Calculated properties

Ta [Im-3m], free-standing 0.7 nm thick (110) film, 3 atomic layers, with 6.5 Cl atoms/nm² adsorbed in an ordered layer on the top face, 300 K, current along [001] / RPBE on rescaled r²SCAN geometries (remark: not checked against measurements) / ballistic conductance per width (Fermi level shifted by -0.2 eV): 11.3 G₀/nm / ballistic conductance per width (Fermi level shifted by -0.1 eV): 11.9 G₀/nm / ballistic conductance per width (Fermi level shifted by +0.1 eV): 11.2 G₀/nm / ballistic conductance per width (Fermi level shifted by +0.2 eV): 10.5 G₀/nm
oxygen vacancy in low-density amorphous InGaZnO4 (5.24 g/cm³), mean over samples / HSE06 (remark: a learned potential made the glass; not checked against measurements; the RPA puts such levels lower in energy) / transition level below conduction band (+2/0, between each charge's most stable site): 0.01 eV
dissociation of adsorbed SiCH3 into adsorbed CH3 and Si on Mo(110) / r²SCAN+rVV10//rev-vdW-DF2 (remark: the same calculation in rev-vdW-DF2 missed its lab check) / activation barrier from the adsorbed reactant: 1.30 eV
single W atom on Se-deficient freestanding monolayer InSe, one Se atom removed from the top surface, where it lands from below / r²SCAN+rVV10 / Bader charge of W: 0.99 e / Hirshfeld moment of W: 1.66 μB / net spin moment: 2 μB / shortest W-Se distance: 2.43 Å / shortest W-In distance: 2.63 Å
cubic ordered In0.75Al0.25As [#215], point defect W_In, an ordered alloy / r²SCAN+rVV10 with HSE06 band edges (remark: spin-orbit coupling matters here, and is left out; less sure for a partly filled d or f shell; a charge may not be stable) / transition level above valence band (+2/+1): 0.03 eV / transition level below conduction band (+2/+1): 1.00 eV
individual Mo atom on the (110) surface of W / RPBE (remark: the same calculation in r2SCAN+rVV10 missed its lab check on metal adatoms) / adsorption energy from the free atom (negative if bound): -5.134 eV
reaction AlF* → Al* + F* on Al-terminated γ-TiAl(110) / rev-vdW-DF2 (remark: this method missed its lab check; the saddle has no imaginary mode on a rigid slab) / activation barrier from the adsorbed reactant: 0.89 eV / energy of the transition state relative to the gas-phase reactant: -1.22 eV
Ga-substituted perovskite CaTiO3 (1 Ga_Ti + 1 H_i per 8 f.u.), lowest arrangement found, stress-free, space group P1, pseudocubic axes a ≤ b ≤ c, single domain at 0 K and fixed strain / PBEsol (remark: the same calculation in r2SCAN+rVV10 missed its lab check; the cell is polar, so this may be a frozen ferroelectric's response; r2SCAN+rVV10 overestimates undoped CaTiO3's permittivity) / mean static permittivity: 179 / static permittivity along a: 99.0 / static permittivity along b: 167 / static permittivity along c: 272
a-In2O3, O atom (bonded to 4 In at 2.10 to 2.42 Å), defect-free, quenched sample 4 / HSE06 on r²SCAN geometries (remark: such values missed their lab check; a learned potential made the glass) / quadrupole coupling C_Q of ¹⁷O: 4.09 MHz
tetragonal CuAuSn [#139], averaged over orientations, single crystal with fully diffuse surfaces / r²SCAN + a Boltzmann size-effect model (remark: not checked against measurements; its bulk resistivity comes from a calculation that missed its lab check) / square-wire resistivity at 295 K (5 nm wide): 34.7 μΩ cm / square-wire resistivity at 295 K (10 nm wide): 22.8 μΩ cm / square-wire resistivity at 295 K (20 nm wide): 16.8 μΩ cm / square-wire resistivity at 295 K (50 nm wide): 13.4 μΩ cm
F⁻-mediated splitting of Ge(SiH3)(OH)2-SiH3 (SiGe model cluster) at its Ge–Si bond under aqueous conditions, 3 further explicit waters, etchant at 1 mol/L, associative path / PBE0-D3(BJ)/SMD//B3LYP-D4 (remark: this method missed its lab check) / Gibbs energy of the reactant complex relative to the separated reactants (25 °C): 22.1 kJ/mol / Gibbs energy of the first transition state relative to the separated reactants (Ge-F forms, 25 °C): 47.9 kJ/mol / Gibbs energy of the first intermediate relative to the separated reactants (adduct, 25 °C): 42.7 kJ/mol / Gibbs energy of the second transition state relative to the separated reactants (Ge-Si breaks, 25 °C): 122.4 kJ/mol / Gibbs energy of the second intermediate relative to the separated reactants (with the bond broken and a new group on the center, 25 °C): 118.7 kJ/mol / Gibbs energy of the third transition state relative to the separated reactants (H transfer, 25 °C): 121.3 kJ/mol
hydroxylated α-Al2O3(0001), with 15.3 bridging OH per nm², band of the rock of CH3 bonded to Si (mixed with the bend of OH bonded to two Al; the higher in wavenumber of 2 such; 4 modes per cell) at the reacting site after the step O-H* + SiMe2(NMe2)2 → O-SiMe2(NMe2)* + HNMe2, 1.4 nm² cell / PBEsol (remark: such values missed their lab check in r2SCAN+rVV10; the product may have lower forms) / harmonic wavenumber (intensity-weighted mean): 769 cm-1
bare Ir(111), O atom (in CO; bonded to C; one of 2 alike) of reacted Mo(CO)6 (split into C4MoO4 (on Ir) and 2 × CO (on Ir)), coverage 0.98 per nm² / r²SCAN+rVV10 (remark: other products may be lower) / bond length O-C: 1.15 Å / height above the adsorbate-free surface's top heavy atom: 3.2 Å
dissociation of adsorbed HCOOH into adsorbed HCOO and H on Rh(211) / rev-vdW-DF2 (remark: not checked against measurements) / reaction energy (each species adsorbed separately): -0.83 eV
a-InZnO (In:Zn = 1:2), Zn atom (bonded to 4 O; 2.47 Å from the defect) at interstitial H (charge -1; as a hydroxyl; nearest metals Zn at 2.3 Å, Zn at 2.4 Å, Zn at 2.5 Å, In at 2.8 Å and Zn at 3.0 Å) / LAK on r²SCAN geometries (remark: such values missed their lab check; a learned potential made the glass; metals trap two of the electrons, and in HSE06 such forms are almost never as stable as charge +1) / quadrupole coupling C_Q of ⁶⁷Zn: 39.5 MHz
amorphous SiO2 with 4.1 OH/nm², MoOCl4 adsorbed on a full inhibitor layer of (dimethylamino)trimethylsilane (bound by SiMe3(NMe2) + H* → SiC3H9* + C2H7N; 2.8 per nm²), less one molecule per cell,, 1.45 nm² cell, gas at 10 Pa / transition-state theory on optB88-vdW//r²SCAN+rVV10 (remark: not checked against measurements; one patch of a glass that a learned potential made; the slab has a lower form; with estimated vibrations) / log10 of the equilibrium fractional coverage by the intact molecule, ignoring reactions (400 °C): -7.5
HfO2-covered, indium-terminated InP(001), mean line of the regular Hf atoms inside the amorphous HfO2 in a stack / r²SCAN ΔSCF on HSE06 geometries (remark: one small model of the interface) / difference of the Hf 4f binding energy from that of gaseous HfF4 (the solid's counted from the valence band maximum of InP, and the gas's from the vacuum level): -9.58 eV
α-GaN, point defect W_Ga, charge +3, no free-carrier scattering, 1e20 defects/cm³, averaged over directions / r²SCAN + T-matrix and Boltzmann transport (remark: this method missed its lab check on dopants that give free carriers; the defect's scattering is probably a little low) / lattice thermal conductivity at 300 K (with only the defect's force-constant change): 129 W/(m K)
gas-phase dissociation GaMePh → GaMe + Ph / r²SCAN-D4//ωB97X-D3(BJ) (remark: not checked against measurements) / bond dissociation energy at 0 K: 1.85 eV
Si(111) capped by a monolayer of Cl, one on each topmost Si, etch step H(g) → H (on its neighbour Si), with none of the surface's bonds parted (the first reaction of H• near the Si-Si back bond of (*Si)3SiCl), 1.15 nm² cell / rev-vdW-DF2//r²SCAN+rVV10 (remark: r2SCAN+rVV10 missed its lab check on barriers; another bond may react more easily; semilocal DFT tends to lower or remove radicals' barriers; the saddle may be that of another motion) / activation barrier (from the adsorbed state): 0.17 eV / transition-state energy (relative to the separated reactants): 0.11 eV / reverse barrier: 0.62 eV / overall barrier (largest rise from any state to a later one): 0.17 eV
(110)-oriented ZnF2 surface, ligand transfer F* + SiCl2(CH3)2 → Cl* + SiFCl(CH3)2, which hands Cl to a top Zn atom (originally bonded to 5 F), 1.65 nm² cell / transition-state theory on ωB97M-V//r²SCAN+rVV10 (remark: r2SCAN+rVV10 missed its lab check on barriers) / log10 of the rate of crossing the barrier in s⁻¹ (from the gas at 1 Torr, per free site, 250 °C): 1.7 / log10 of the rate of crossing the barrier in s⁻¹ (from the gas at 1 Torr, per free site, 350 °C): 1.5 / log10 of the rate constant of crossing the barrier in s⁻¹ (from the adsorbed state, 150 °C): 2.1 / log10 of the rate constant of crossing the barrier in s⁻¹ (from the adsorbed state, 250 °C): 3.9 / log10 of the rate constant of crossing the barrier in s⁻¹ (from the adsorbed state, 350 °C): 5.2
amorphous HfO2 with 6.7 OH/nm², reaction [C6H13S]* + Hf(NMe2)4 → NMe2* + [C6H13S]Hf(NMe2)3 (Hf(NMe2)4 = tetrakis(dimethylamido)hafnium) at a full inhibitor layer of hexanethiol (bound by HexSH + OH* → C6H13S* + H2O; 4.2 per nm²), less one molecule per cell,, 1.19 nm² cell / HSE06-D3(BJ)//r²SCAN+rVV10 (remark: not checked against measurements; one patch of a glass that a learned potential made; the separated products may be too high) / reaction energy (from the separated reactants to the separated products): 0.10 eV
bare TiN(100), Cl atom (bonded to Ti of the surface) of reacted HCl (split into Cl (on Ti) and H (on Ti)), coverage 0.86 per nm² / RPBE ΔSCF on r²SCAN+rVV10 geometries (remark: not checked against measurements; other products may be lower) / core-level Cl 2p3/2 binding-energy shift (relative to Cl bonded to H in gaseous HCl, after adding the adsorbate-free surface's work function): -6.73 eV
rutile TiO2 with 1 Ti replaced by Ga and 1 interstitial hydrogen in a supercell of 16 formula units, lowest arrangement found, stress-free, space group P1 / r²SCAN+rVV10 (remark: not checked against measurements; the rutile cell can't hold a distortion that may lower it) / mean bond length of Ti: 1.950 Å / shortest bond of Ti: 1.815 Å / effective coordination number of Ti: 5.9 / largest displacement of Ti from its ideal site: 0.19 Å / mean bond length of Ga: 1.975 Å / shortest bond of Ga: 1.947 Å